At the r2SCAN level, a Ga atom (neighbours O at 1.82, 1.83 and 1.89 Å; H at 1.59 Å; nearest metal In at 3.19 Å; 1.59 Å from the defect) at an O vacancy holding one H (charge +1; as H on metal; the missing O was bonded to 2 In and 1 Ga; nearest metals Ga at 1.8 Å, In at 2.3 Å, In at 2.4 Å, Ga at 3.3 Å and Zn at 3.4 Å) in amorphous InGaZnO4 of low density (4.75 g/cm³) (remark: such values missed their lab check; a learned potential made the glass) shows a ⁷¹Ga NMR quadrupolar coupling parameter C_Q of 12.2 MHz and an asymmetry parameter of the nuclear quadrupole interaction of 0.34.